Calculated properties

- IrPa2S6 [P2_1/c]: HSE06 calculated minimum vertical gap between the valence and conduction bands 1.16 eV